First-principles data

Formula; System; Method; Remark; Binding energy of F relative to a free F atom (positive if bound), charge state +2 before and after binding [eV]; Binding energy of F relative to a free F atom (positive if bound), charge state +1 before and after binding [eV]; Binding energy of F relative to a free F atom (positive if bound), charge state 0 before and after binding [eV]; Dissociation energy for release of a free F atom, EF at midgap of a-InGaZnO4 [eV]; Fluorine binding energy (positive when bound, relative to the free atom) for EF at the bottom of the conduction band of amorphous InGaZnO4 [eV]
N on O's site with added F near the interface of amorphous SiO2 on amorphous InGaZnO4 (model 2); 1.5 Å deep in a-InGaZnO4, measured from interface 1; r2SCAN; "one site in one model; includes a wider rearrangement of the stack; not checked against measurements"; 4.25; 3.36; 3.72; 3.66; 3.72